Crystal & Symmetry & Functional & Density of states within about 0.4 eV of the Fermi level [states/eV per atom] \\
\hline
LaYAl2 & I4/mmm & LDA (VWN) & 0.504 \\